First-principles data

Within r2SCAN+rVV10, a surface N atom (bonded to 3 Al, and to B of the adsorbate; 0.1 Å below the adsorbate-free surface's top heavy atom) beside intact adsorbed BF3 on clean AlN(10-10) slab (surface coverage 1.08 nm⁻²) (remark: at best metastable, as a reacted form is lower; a bond of the surface opens) is found to have a shortest N–Al bond length of 1.90 angstrom, a longest N-Al bond distance of 1.92 angstrom and a length of the N-B bond to the adsorbed species of 1.56 angstrom.